Calculated properties

| compound | symmetry | case | functional | result |
|---|---|---|---|---|
| α-quartz SiO2 | P3221 | C on Si's site next to F on O's site, charge 0, spin 1/2, about C1 symmetry | r2SCAN on HSE06 geometries | net spin on all the C atoms 0.67 electrons; net spin on all the F atoms 0.00 electrons; net spin on all the O atoms 0.30 electrons; net spin on all the Si atoms 0.02 electrons |
| β-silicon carbide | - | interstitial N atom (Nᵢ), 3C polytype, charge 0, spin 1/2, about C2v symmetry | DD-PBE0 on HSE06 geometries | net spin on all the C atoms 0.82 electrons; net spin on all the N atoms 0.07 electrons; net spin on all the Si atoms 0.11 electrons |